Simulation summary

DFT (r2SCAN) predicts that the Fe_Ge + Ge_Fe antisite pair in tetragonal Fe4Ge (I4/m) (charge: 0) has a total energy change on exchanging the positions of two nearby atoms of 0.11 eV. DFT (r2SCAN) predicts that a (010)-oriented surface of orthorhombic Pt5Ga3 (Cmmm) (outermost layer Pt3Ga, subsurface Ga and, on the other side, outermost layer Ga, subsurface 2 Pt) has a mean specific surface energy of 1.50 J/m2 and an average of the principal surface stresses (mean of both faces, tension positive) of 3.3 N/m. r²SCAN+rVV10 with HSE06 band edges gives Al on Sn's site in Pt2SnS6 (C2/m) (remark: further charges may be stable) a number of unpaired electrons (q = 0) of 1 and a number of unpaired electrons (q = -1) of 0.00. r²SCAN+rVV10 with HSE06 band edges predicts that N on Se's site in AgIn3P2Se2 (P-4m2) has an acceptor ionization energy (0/−1) of 0.65 eV and a (0/−1) acceptor level below the conduction band of 0.29 eV. r²SCAN with HSE06 band edges predicts that a missing Na atom (V_Na) in tetragonal KNaSmTaO5 (P4/nmm) has a ZPL energy for electron capture by the 0 charge state of 3.93 eV, a lattice relaxation energy for electron capture by the 0 charge state of 1.84 eV, an avg. phonon energy (e⁻ capture at q = 0) of 48 meV, a HR factor S, lower limit (e⁻ capture, charge state 0) of 38.4, a classical nonradiative multiphonon (NMP) barrier for electron capture in charge state 0 of 0.59 eV and an Eem (radiative e⁻ capture, initial charge 0) of 2.09 eV. hybrid DFT (HSE06) gives Mn_i migration in zinc-blende GaSb (F-43m) (+2 charge state, unpaired electrons: 5) a barrier to long-range migration in three dimensions of 0.51 eV. DFT (r2SCAN) gives a (111)-oriented surface of cubic Rh2MnGa (Fm-3m) (outermost layer Mn, subsurface Rh) a WF of 3.94 eV. r²SCAN with HSE06 band edges gives O on P's site in Cu4SnP10 (R3m) (site 9b at 0.16 0.84 0.83) (remark: further charges may be stable) a zero-phonon line (ZPL) for hole capture at q = -1 of 0.86 eV, a Franck–Condon shift for hole capture at charge -1 of 0.22 eV, a mean phonon energy ħω for hole capture at q = -1 of 25 meV, a lower-bound Huang-Rhys factor for capture of a hole by the defect with charge -1 of 8.6, a classical hole capture barrier (q = -1) of 0.47 eV and a luminescence band maximum for radiative capture of a hole by the defect with charge -1 of 0.64 eV. hybrid DFT (HSE06) gives Cu on Ga's site in beta-Ga2O3 (C2/m) (site 4i at 0.34 0 0.19) (remark: further charges may be stable) an acceptor ionization energy (0/−1) of 2.05 eV and a (0/−1) acceptor level below the conduction band of 2.16 eV. r²SCAN+rVV10 gives a (310)-oriented surface of tetragonal BaAl2Se4 (P4/nbm) (outermost layer 0.5 Se (out of 2 Se), subsurface half a plane of Ba, 0.5 Se (out of 2 Se), half a plane of Al, 1.5 Se (out of 2 Se), half a plane of Ba, 1.5 Se (out of 2 Se) and 2 Al) an out-of-plane displacement of outer selenium atoms (positive away from the slab centre) of 0.03 Å. hybrid DFT (HSE06) gives a (010)-oriented surface of monoclinic IrP2 (P2_1/c) (outermost layer P, subsurface Ir, from the bulk band edges) a VBM depth below vacuum of 6.10 eV. r²SCAN with HSE06 band edges predicts that K substituting for Ba (K_Ba) in monoclinic Ba2LaNbO6 (C2/m) (remark: further charges may be stable) has a (+1/−1) transition level above the valence band of 0.96 eV and a (+1/−1) transition level below the conduction band of 3.62 eV.